Calculated properties

* a 3-atom W cluster on hydroxylated monoclinic HfO2(-111), with 2.3 terminal OH and 2.3 bridging OH per nm², lowest form found, unreacted with the surface: r2SCAN+rVV10 (remark: this method missed its lab check; rests on an intact structure that is metastable against reacting with the surface) binding energy per atom against isolated adatoms (positive if bound) 2.02 eV, energy to detach one atom as an isolated adatom 3.43 eV, energy per atom relative to the bulk metal 3.96 eV, binding energy per atom against free atoms (positive if bound) 4.39 eV
* a 4-atom Co cluster on α-cristobalite SiO2(101) with 4.9 NH2 per nm², lowest form found, unreacted with the surface: r2SCAN+rVV10 (remark: this method missed its lab check; may include a change of the surface itself; rests on an intact structure that is metastable against reacting with the surface; the surface is metastable, as it has a lower form) binding energy per atom against isolated adatoms (positive if bound) 0.90 eV, energy to detach one atom as an isolated adatom 1.79 eV, binding energy per atom against free atoms (positive if bound) 2.43 eV, energy to split into adsorbed clusters of 2 and 2 atoms 2.12 eV
* cluster of 6 Fe atoms on a single layer of 1T-HfS2, most stable structure located, not reacted with the substrate: r2SCAN+rVV10 (remark: this method missed its lab check; rests on an intact structure that is metastable against reacting with the surface) binding energy per atom against isolated adatoms (positive if bound) -0.33 eV, energy to detach one atom as an isolated adatom -0.12 eV, energy per atom relative to the bulk metal 1.60 eV, binding energy per atom against free atoms (positive if bound) 3.28 eV, energy to split into adsorbed clusters of 4 and 2 atoms 0.60 eV, energy to split into adsorbed clusters of 3 and 3 atoms 0.35 eV
* Nb6 cluster on Pt(111), most stable structure located, not reacted with the substrate: RPBE (remark: the same calculation in r2SCAN+rVV10 missed its lab check) binding energy per atom against isolated adatoms (positive if bound) -0.49 eV, energy to detach one atom as an isolated adatom -0.59 eV, energy per atom relative to the bulk metal 0.35 eV, binding energy per atom against free atoms (positive if bound) 6.04 eV, energy to split into adsorbed clusters of 4 and 2 atoms -0.18 eV, energy to split into adsorbed clusters of 3 and 3 atoms -0.02 eV
* cluster of 4 nickel atoms on adsorbate-free CoSi2(111) whose surface is a Si-Co-Si trilayer, most stable structure located, not reacted with the substrate: RPBE (remark: the same calculation in r2SCAN+rVV10 missed its lab check; the flat form isn't level) binding energy per atom against isolated adatoms (positive if bound) -0.44 eV, energy to detach one atom as an isolated adatom -0.18 eV, energy per atom relative to the bulk metal -0.45 eV, binding energy per atom against free atoms (positive if bound) 4.58 eV, energy to split into adsorbed clusters of 2 and 2 atoms 1.27 eV
* a 2-atom Pd cluster on bare C54-TiSi2(001), lowest form found, including any reaction with the surface: DFT (PBEsol) (remark: the same calculation in r2SCAN+rVV10 missed its lab check; may include a change of the surface itself; it reacts with the surface, and a lower structure may well be missing; the thin slab distorts; the surface is metastable, as it has a lower form) binding energy per atom against isolated adatoms (positive if bound) -0.27 eV, energy per atom relative to the bulk metal -0.73 eV, binding energy per atom against free atoms (positive if bound) 5.17 eV
* cluster of 3 In atoms on the clean β-Mo2N(001) surface, most stable structure located, not reacted with the substrate: DFT (PBEsol) (remark: the same calculation in r2SCAN+rVV10 missed its lab check) binding energy per atom against isolated adatoms (positive if bound) 0.07 eV, energy to detach one atom as an isolated adatom 0.34 eV, binding energy per atom against free atoms (positive if bound) 3.28 eV
* a 4-atom Nb cluster on bare β-Si3N4(0001), lowest form found, unreacted with the surface: r2SCAN+rVV10 (remark: this method missed its lab check; an atom lies within the surface; rests on an intact structure that is metastable against reacting with the surface; the surface is metastable, as it has a lower form) binding energy per atom against isolated adatoms (positive if bound) -0.32 eV, energy to detach one atom as an isolated adatom 0.07 eV
* Mn_4 on clean GaN(10-10), most stable structure located, not reacted with the substrate: DFT (PBEsol) (remark: the same calculation in r2SCAN+rVV10 missed its lab check; the intact adatom is only metastable; a much lower form may have been missed; the flat form isn't level) binding energy per atom against isolated adatoms (positive if bound) 0.55 eV, energy to detach one atom as an isolated adatom 1.44 eV
* a 3-atom Sb cluster on TiN(111), with a full layer of NH in the places of the next N, lowest form found, unreacted with the surface: DFT (PBEsol) (remark: the same calculation in r2SCAN+rVV10 missed its lab check; the intact adatom is only metastable; an idealized termination) binding energy per atom against isolated adatoms (positive if bound) 1.16 eV, energy to detach one atom as an isolated adatom 1.91 eV
* 5-atom Ag nanocluster on a bare rutile TiO2(110) support, most stable structure located, not reacted with the substrate: r2SCAN+rVV10 (remark: this method missed its lab check; depends on the slab's thickness) binding energy per atom against isolated adatoms (positive if bound) 1.07 eV, energy to detach one atom as an isolated adatom 1.74 eV, energy per atom relative to the bulk metal 1.03 eV, binding energy per atom against free atoms (positive if bound) 2.15 eV, energy to split into adsorbed clusters of 3 and 2 atoms 1.13 eV
* Re_3 on clean TaC(100), most stable structure located, not reacted with the substrate: DFT (PBEsol) (remark: the same calculation in r2SCAN+rVV10 missed its lab check) binding energy per atom against isolated adatoms (positive if bound) 1.46 eV, energy to detach one atom as an isolated adatom 2.20 eV, energy per atom relative to the bulk metal 2.26 eV, binding energy per atom against free atoms (positive if bound) 6.53 eV